Computed values

Ba3Pd6In5 (Immm) by PBEsol with the coupling to phonons, with spin-orbit coupling -> Sommerfeld coefficient γ, with spin-orbit coupling 26.65 mJ/(mol K²)
ZrNbPt6 (P4/mmm, #123) by PBEsol with the coupling to phonons, with spin-orbit coupling -> Sommerfeld coefficient γ, with spin-orbit coupling 18.36 mJ/(mol K²)
La2ZnBi4 (P-4m2, #115) by PBEsol with the coupling to phonons, with spin-orbit coupling -> Sommerfeld coefficient γ, with spin-orbit coupling 9.36 mJ/(mol K²)
ZrTaC2 (R-3m) by PBEsol with the coupling to phonons, with spin-orbit coupling -> Sommerfeld coefficient γ, with spin-orbit coupling 4.08 mJ/(mol K²)
Bi2AsTe (R-3m, #166) by PBEsol with the coupling to phonons, with spin-orbit coupling -> Sommerfeld coefficient γ, with spin-orbit coupling 8.75 mJ/(mol K²)